Computed values

rev-vdW-DF2 predicts that a 2D sheet of theophrastite (H2NiO2) (3-layer) has a conduction band minimum below the vacuum level of 1.74 eV.
PBE gives Si on the N site (Si_N) (site 2 of 3) in ordered Sc0.75In0.25N in P4/mmm (biaxial ε_∥ = -2.4% on (001), doping level 1/16) an a of 4.462 Å, a length of lattice vector c of 5.084 Å, an average distance from the dopant site to its 6 nearest neighbors of 2.610 Å and a change in cell volume per atom of 9.282 %.
AM05 predicts that A15 niobium-germanium in Pm-3n (remark: doubtful) has a density of states within about 0.4 eV of the Fermi energy of 1.048 states/eV per atom.
LDA gives a (110)-oriented zinc-blende gallium bismuthide surface (8.9 Å thin film) (remark: doubtful: it includes the strain energy of another functional's geometry) a surface energy γ of 0.52 J/m2.
MACE-MPA-0+D3(BJ) (machine-learned potential) predicts that a (100)-oriented MgTaNbO6 surface in P42nm (4.8 Å thin film) has a surface energy γ of 1.21 J/m2.
PBEsol gives a (010)-oriented ScAl5N6 surface in C2/m (4.4 Å thin film) a surface energy γ of 3.84 J/m2.
LDA gives SnSi2Ge3 in P3m1 a ΔH_f of 0.08 eV/atom.
PBE+D3(BJ) gives a 2D sheet of ScBiSb2Te6 in Pm (1 ML) a m_e* of 0.26 m₀.
revPBE+D3(BJ) predicts that the (10-10) surface of Mg4PBr5 in P-62m (13.6 Å film) (remark: doubtful: it includes the strain energy of another functional's geometry) has a surface energy γ of 0.25 J/m2.
LDA gives Sb2Ga2Se4TeS in Pm (remark: doubtful: it includes the strain energy of another functional's geometry) a ΔH_mix relative to SbGaSe2Te (Pm) and SbGaSe2S (Pm) of 5.337 meV per atom.
HSE06@PBE predicts that the neutral I vacancy (V_I) (site 1 of 3) in sodium tetraiodoaluminate (NaAlI4) in Pnma (24-atom supercell) has a calculated largest spacing between adjacent energy levels near the Fermi level of 1.629 eV, a calculated occupied-unoccupied gap of 1.629 eV, a net spin magnetisation per cell of 1 Bohr magnetons and a maximum atom-resolved spin moment of 0.205 Bohr magnetons.
PBEsol predicts that Sn2InSbSe5 in Cm has an atomic volume of 26.9 Å³ per atom.
PBE predicts that HfTiZr2Si4O16 in C2 has a ΔH_f of -2.95 eV/atom.
LDA gives a (010) slab of indium antimonide (InSb) in Pmmn (12.2 Å thin film) a calculated E_g of 0.00 eV. When bulk InSb (sphalerite, F-43m) is measured, the band gap is 0.18 eV (at Γ).
TPSS predicts that Ru on the Fe site (Ru_Fe) in L12 Pt3Fe in Pm-3m (25% Ru-doped) (remark: not the ground state) has a density of states within about 0.4 eV of the Fermi energy of 1.180 states/eV per atom, a spin polarization ratio near the Fermi energy of -21.38 %, a net spin magnetisation per cell of 14.18 Bohr magnetons and a maximum atom-resolved spin moment of 3.215 Bohr magnetons.
LDA gives Cd substituting for Al (next to 6 Al and 6 V) in TiV3Al2C2 in P3m1 (1 in 8) a density of states within about 0.4 eV of the Fermi energy of 0.510 states/eV per atom.
r2SCAN predicts that the neutral Sn vacancy (V_Sn) (site 1 of 2) in Sn2GeSiO8 in Cmm2 (24-atom supercell) has a calculated largest spacing between adjacent energy levels near the Fermi level of 1.990 eV and a calculated occupied-unoccupied gap of 0.000 eV.
LDA gives a (010)-oriented ordered Hf0.5Zr0.5O2 surface in P21/m (5.4 Å thin film) a conduction band minimum below the vacuum level of 2.96 eV.
PBEsol gives the (11-20) surface of PbSiGe2 in P3m1 (6.2 Å film) an electron work function of 4.52 eV.
r2SCAN+D3(BJ) gives Sb on the Se site (Sb_Se) in ordered SnS1.5Se0.5 in P3m1 (1/4 substitution) an a of 3.692 Å, a length of lattice vector c of 12.28 Å, an average distance from the dopant site to its 3 nearest neighbors of 2.904 Å and a change in cell volume per atom of 1.381 %.
LDA gives a 2D sheet of VSeTe in P-3m1 (1 ML) a magnetization M of 0.21 μB/atom.
PBEsol predicts that a (11-20)-oriented PbSi5 surface in P3m1 (8.0 Å thin film) has an E_vac − E_VBM of 4.86 eV.
PBEsol predicts that neutral interstitial Li (Li_i) in rock-salt lead telluride (32-atom supercell) has a maximum host-atom displacement of 0.269 Å.
PBEsol gives Al4GeO8 in C2/m a ΔH_f of -2.74 eV/atom.
Buckingham (force field) predicts that the (010) surface of TiO2 in Pnma (5.5 Å film) has a surface energy γ of 0.71 J/m2. In the lab, TiO2 (rutile, P42/mnm) shows a mean surface energy of 2.2 J/m² (anhydrous surface).
PBEsol gives a (11-20)-oriented ordered NiP0.5As0.5 surface in P-6m2 (3.5 Å thin film) an average nearest-neighbor distance of 2.216 Å, a geometric slab thickness excluding atomic radii of 2.445 Å and a minimum distance between any two atoms of 2.185 Å.
LDA gives a neutral Zr vacancy in C14 ZrAl2 in P63/mmc (36-atom cell, Al-rich) (remark: doubtful: it includes the strain energy of another functional's geometry) a ΔE_f of 1.61 eV.
PBE predicts that a (10-10)-oriented WMo2 surface in P-3m1 (15.3 Å thin film) has an electron work function of 4.05 eV.
SCAN predicts that the (110) surface of zinc-blende CdS in F-43m (8.2 Å film) has a conduction band minimum below the vacuum level of 4.25 eV. In experiments on CdS (P63mc), the electron affinity is 4.5 eV (approximate value).
PBE predicts that ZrSi2N4 in Pm has an ω_max(Γ) of the simulation cell of 993.6 1/cm.
r2SCAN+D3(BJ) predicts that Ga on the Cd site (Ga_Cd) in Cd2ZnCl6 in P-3m1 (12.5% Ga-doped) has a net spin magnetisation per cell of 1 Bohr magnetons and a maximum atom-resolved spin moment of 0.437 Bohr magnetons.
PBE predicts that the (010) surface of PtNiGeSi in P21/m (7.2 Å film) has a surface energy γ of 1.38 J/m2.